Simulation summary

Compound; Space group; System; Theory; Remark; Substitution energy E_sub [eV]
orthorhombic SrSc₂O₄ (strontium scandate); No. 63; Bi at the Sc position, 1 of 12 replaced; r²SCAN; -; 7.2
antiperovskite Ni₃ZnC; -; B at the C position, 1 of 8 replaced; GGA-PBEsol; -; -0.3
monoclinic TaWMo₂Se₈; No. 8; Bi at the Mo position (site 1 of 2), 1 of 4 replaced; r²SCAN; doubtful: it includes the strain energy of another functional's geometry; 4.8
monoclinic Sr₃SeTe₂; No. 12; S at the Se position, 1 of 5 replaced; HSE; doubtful: it includes the strain energy of another functional's geometry; 0.1